{"compound": "CH₃CH₂CH₃_ads on ruthenium (101̄5)", "method": "detailed balance with unit sticking on optB88-vdW//rev-vdW-DF2", "remark": "the same calculation in rev-vdW-DF2 missed its lab check on binding energies", "log10(k_des/s⁻¹) at 200 °C": 9.1, "log10(k_des/s⁻¹) at 300 °C": 10.3, "log10(k_des/s⁻¹) at 400 °C": 11.1}